When Bi2P2Te4IBr3 in Cm is calculated with r2SCAN+rVV10, the theoretical band gap is 0.59 eV.
We ran HSE12s on Ti8TaZrHf2 in C2/m and found that its theoretical band gap is 0.00 eV.
We ran r2SCAN+D3(BJ)-ATM on In5P2Bi3 in I-4m2 and found that its theoretical band gap is 0.00 eV.
When Al6GaAs7 in I-4m2 is calculated with r²SCAN, the theoretical band gap is 1.78 eV.
When In2Au2Se3S in Pm is calculated with HSE06+D3, the theoretical band gap is 2.24 eV.
When BaCsP in P4/nmm is calculated with r²SCAN, the theoretical band gap is 1.40 eV.
We ran HSE06 on Ag4Zn2Si2Se3S5 in P1 (+4.5% uniaxial strain along [100], other dimensions held) and found that its theoretical band gap is 2.33 eV.
When HfZrWC2 in R3m is calculated with HSE06, the theoretical band gap is 0.00 eV.
When PbCd3S4 in Cm (+1% biaxial strain in the (100) plane) is calculated with GGA-PBEsol, the theoretical band gap is 1.24 eV.
We ran HSE06 on CsKRb2Li4Te4 in I4mm and found that its theoretical band gap is 3.08 eV.
When VW3 in P4/mmm is calculated with HSEsol+SOC, the theoretical band gap is 0.00 eV.
When pyrochlore Lu2Ti2O7 in Fd-3m is calculated with r²SCAN, the theoretical band gap is 3.07 eV.